First-principles data

With r2SCAN+rVV10, we obtain for Ba₂MgAl₂Sb₄ (space group No. 12) a quadrupole coupling size (Mg) of 11.0 MHz, a highest NQR line (Mg) of 3.29 MHz, a field gradient Vzz (Al) of -1.47 ×10²¹ V/m², a field gradient's asymmetry (Al) of 0.41, a quadrupole coupling size (Al) of 5.22 MHz and a highest NQR line (Al) of 1.52 MHz.
With DFT-r2SCAN, we obtain for HfZnIn (space group No. 187) an electrons per atom (filled shells, In 5p) of 2.8 and a band centre from the Fermi level (filled shells, In 5p) of -3.52 eV.
With r2SCAN+rVV10, we obtain for Sr₂ZnSbAs (space group No. 36) a mean electron effective mass of 0.17 electron masses.
Calculations on C₇H₁₄AgF₃O₃S₄Si (space group No. 4) with r2SCAN+rVV10 yield an electrons per atom (filled shells, F 2p) of 5.1 and a band centre from the valence band top (filled shells, F 2p) of -7.20 eV.